{"compound": "3R-MoSe2", "system": "freestanding sheet, 2 monolayers", "method": "GLLB-SC", "directional harmonic mean hole mass ⟨1/mh*⟩⁻¹ [m₀]": 1.295}
{"compound": "LaIn2N3", "space_group": "P-3m1, no. 164", "system": "N(i)^× center, supercell of 24 atoms", "method": "DFT-PBEsol", "largest displacement of a host atom [Å]": 0.395}
{"compound": "GaAlNP(010) surface", "space_group": "Cm, no. 8", "system": "8.7 Å thick", "method": "WC", "calculated band gap [eV]": 0.83}
{"compound": "Ge3Si3N8", "space_group": "P-6", "system": "Ce substituting for Si, 1 in 6", "method": "DFT-PBE", "remark": "doubtful", "substitution energy E_sub [eV]": 1.84}